First-principles data

When Sr$_{2}$TiSnO$_{6}$ [Fm$\bar{3}$m, cubic] is calculated with HSE06, the calculated electronic band gap is 4.8 eV.

We ran r²SCAN+rVV10 on ammineite (Cu(NH$_{3}$)$_{2}$Cl$_{2}$) and found that its calculated electronic band gap is 1.2 eV.

We ran r2SCAN on Sr$_{2}$AgHg [Amm2, orthorhombic] and found that its calculated electronic band gap is 0.0 eV.

We ran HSE06 on C$_{4}$H$_{18}$B$_{2}$P$_{2}$ [P2$_{1}$/c, monoclinic] and found that its calculated electronic band gap is 6.8 eV.

We ran r2SCAN on Li$_{3}$La$_{2}$NpS$_{6}$ [C2/m, monoclinic] and found that its calculated electronic band gap is 1.1 eV.

When Sc$_{2}$SnTe [I4$_{1}$/amd, tetragonal] is calculated with HSE06, the calculated electronic band gap is 0.0 eV.

When Y(SeO$_{4}$)Cl [C2/m, monoclinic] is calculated with r2SCAN, the calculated electronic band gap is 3.6 eV.

We ran HSE06 on Sc$_{4}$NIBr$_{4}$ [C2/m, monoclinic] and found that its calculated electronic band gap is 0.0 eV.

When Cs$_{3}$PrAc$_{2}$O$_{6}$ [C2/m, monoclinic] is calculated with HSE06 (remark: 4f levels left out), the calculated electronic band gap is 3.9 eV.

When MgPd$_{3}$As$_{2}$ [C2/m, monoclinic] is calculated with r2SCAN, the calculated electronic band gap is 0.0 eV.

We ran HSE06 on RbAgBiCl$_{6}$ [C2, monoclinic] and found that its calculated electronic band gap is 1.5 eV.

We ran HSE06 on KTl$_{2}$AuO$_{2}$ [Pnnm, orthorhombic] and found that its calculated electronic band gap is 1.0 eV.